DFT results

Crystal; Symmetry; Case; Theory; Minimum N-Ir distance [Å]
Ir; Fm-3m; substitutional-interstitial Cu-N pair (Cu on the Ir site), 108-site supercell, pair separation 3.20 Å, 2 common host neighbors, N coordinated by 4 Ir; r²SCAN; 1.91